Computed values

Task: estimate the MACE-MPA-0 (machine-learned potential) result for Ru2PtPdNi4 in No. 25 (remark: without LO-TO splitting).
Answer: highest zone-center phonon frequency 210 cm⁻¹

Task: estimate the PET-OMAD-S (machine-learned potential) result for Hf2Zn3Si in Fmmm (remark: without LO-TO splitting).
Answer: highest zone-center phonon frequency 355 cm⁻¹

Q: What does PET-OMAD-S (machine-learned potential) give for Ta4ZnGaC2 in No. 187 (remark: without LO-TO splitting)?
A: The highest zone-center phonon frequency is 685 cm⁻¹.

Task: estimate the MACE-MPA-0 (machine-learned potential) result for Co2Pt2Ni3Al7 in P4/mmm (remark: without LO-TO splitting).
Answer: highest zone-center phonon frequency 354 cm⁻¹

Q: What does PET-OMat-S (machine-learned potential) give for Mo7Al in No. 225 (remark: without LO-TO splitting)?
A: The highest zone-center phonon frequency is 324 cm⁻¹.

Q: What does PET-MAD-S 1.6 (machine-learned potential) give for B4NP2Sb in No. 25 (remark: without LO-TO splitting)?
A: The highest zone-center phonon frequency is 890 cm⁻¹.

Task: estimate the PBEsol result for FeAlGe in No. 131 (remark: without LO-TO splitting).
Answer: highest zone-center phonon frequency 412 cm⁻¹

Task: estimate the PBEsol result for TiMnFePt in No. 216 (remark: without LO-TO splitting).
Answer: highest zone-center phonon frequency 255 cm⁻¹